Q: What does HSE06 give for a (110) slab of VZr4CN4 [I4mm] (9.0 Å film) (remark: doubtful: it includes the strain energy of another functional's geometry)?
A: The γ_surf is 1.5 J/m2.

Q: What does r²SCAN+D4 give for a (110) slab of AlAuS2 [P2/c] (15.7 Å film)?
A: The γ_surf is 0.8 J/m2.

Task: estimate the r2SCAN result for the (11-20) surface of PdNiCu2 [R-3m] (6.5 Å film) (remark: doubtful: it includes the strain energy of another functional's geometry).
Answer: γ_surf 1.8 J/m2

Task: estimate the PET-OMat-S (machine-learned potential) result for the (10-10) surface of Ni2Cu7 [P-31m] (3.7 Å film).
Answer: γ_surf 2.0 J/m2

Task: estimate the SG4 result for a (110) slab of AlTi2HfN [Cmcm] (11.9 Å film) (remark: doubtful: it includes the strain energy of another functional's geometry).
Answer: γ_surf 2.6 J/m2

Q: What does PBEsol give for a (101) slab of In4AuNi [P4/mmm] (11.0 Å film)?
A: The γ_surf is 0.9 J/m2.

Q: What does PET-OMat-S (machine-learned potential) give for the (001) surface of AgAl [Pmmn] (14.2 Å film)?
A: The γ_surf is 1.1 J/m2.

Q: What does HSE06 give for a (100) slab of GaPdRuZr [I-4m2] (6.3 Å film) (remark: doubtful: it includes the strain energy of another functional's geometry)?
A: The γ_surf is 2.0 J/m2.